r²SCAN gives a strontium monosilicide/silicon(001) Schottky contact, with segregated F an interface energy of -0.77 J/m².

r²SCAN+rVV10 predicts that Pbcn W2C(101) on Fm-3m HfO2(111) (remark: this method failed a lab check: work of separation) has a work of separation of 1.95 J/m².

r²SCAN with HSE06 band edges predicts that a Pd5B2/diamond(110) Schottky contact (remark: this method failed its lab check) has an electron barrier of 4.31 eV and a hole barrier of 0.99 eV.

r²SCAN predicts that a molybdenum disilicide/silicon(111) Schottky contact, with segregated Mg has an interface energy of 1.61 J/m².

r²SCAN gives a terbium/gallium antimonide (110) Schottky contact an interface energy of -2.58 J/m².

r²SCAN gives a vanadium/4H-SiC(0001) Schottky contact an interface energy of 0.94 J/m².

r²SCAN gives amorphous hafnium oxide with an Al3Au metal gate (remark: a learned potential made the glass) a work function of the parted electrode of 4.123 eV and a unrelaxed work of separation of 2.063 J/m².

r²SCAN+rVV10 predicts that pyrochlore lanthanum zirconate (110) grown on trigonal tellurium(10-10) has a work of separation of 0.29 J/m², a shortest distance across of 2.75 Å and an interface dipole of -0.13 eV.

r²SCAN+rVV10 with HSE06 band edges gives the cubic Co2MnSi(110)/cubic SiGe(110) interface (remark: this method failed a lab check: a barrier's change between two metals on one substrate) an electron barrier of 0.62 eV and a hole barrier of 0.39 eV.

r²SCAN with hybrid band edges gives the amorphous Nd0.7Ta0.3O1.8–gallium nitride interface (remark: a learned potential made the glass; 4f levels left out) a hole barrier of 0.677 eV.

r²SCAN with HSE06 band edges predicts that amorphous silica with an Ir3Ta metal gate (remark: a learned potential made the glass; doubtful) has a hole barrier of 4.491 eV.

r²SCAN predicts that rhodium in iridium at 800 K has a free energy of segregation to grain boundaries of -0.091 eV, a segregation energy at the deepest site of -0.118 eV and a volume added per dissolved atom of -0.523 Å³.